Formula; Symmetry; Case; Method; Remark; Principal ²⁹Si hyperfine value (smallest in size) [MHz]; Principal ²⁹Si hyperfine value (middle in size) [MHz]; Principal ²⁹Si hyperfine value (largest in size) [MHz]
diamond cubic Si; Fd-3m; C on Si's site next to interstitial C, charge 0, spin 1, about D2d symmetry, nucleus: Si with 4 Si at 2.35 Å, 5.49 Å from the atom with the most spin, mean of 8 alike; HSE06; the isotropic part lacks core polarization; -5.61; -5.81; -7.50